First-principles data

AM05 run on trigonal FeMn4Ge3 [P-31m], neutral Fe_{Ge}, 32-atom cell, from the pure elements (remark: doubtful: it includes the strain energy of another functional's geometry) finished: defect formation enthalpy ΔH_f = 1.49 eV
BEEF-vdW run on monoclinic Sn2ZrS4Se2 [C2/m], two-dimensional crystal, 1 layer finished: valence band maximum below the vacuum level = 6.59 eV